DFT results

An ordered alloy with B on 1 of 32 Si sites in Si (Fd-3m) (neutral Si31B cell of symmetry I-43m, in shear on (111) along [11-2], other stresses relaxed) was studied in HSE06 on r2SCAN geometries (remark: on a coarse k-mesh that may miss the band edges), where its band gap (from the highest filled to the lowest empty level, so zero if the guest adds carriers, at r2SCAN's highest stress) equals 0.00 eV.